DFT results

compound	space group	theory	magnetic moment [μB/atom]
CsAg	R-3m, No. 166	DFT-r2SCAN	0.00
Sc4TaN5	Immm, No. 71	DFT-r2SCAN	0.00
LuY3Bi8Ta4O28	P2/m, No. 10	r²SCANh	0.00
Sc3TiN4	R-3m	r²SCAN+rVV10	0.00